Calculated properties

When MoO9Te2 [Cmmm, orthorhombic] is calculated with PBEsol, the ΔHf is -1.24 eV/atom.
When CGeSi2 [P3m1, trigonal] (uniaxial [0001] strain of -1.2%) is calculated with PET-OMat-S (machine-learned potential), the lowest zone-center optical phonon frequency (negative if imaginary) is 130.7 1/cm.